compound	system	functional	remark	binding energy (positive if bound) relative to interstitial F 5.2 Å into the amorphous GeO2 (Fermi level at the CBM of Ge) [eV]
Ge dangling bond (backed by three O) with added F near the interface of nitrided GeO2 on Ge(001)	d_int = 5.1 Å (in a-GeO2, from interface #1)	r²SCAN	one site in one model; the site was built around H, so may be tight; a lower structure may be missing; not checked against measurements	1.02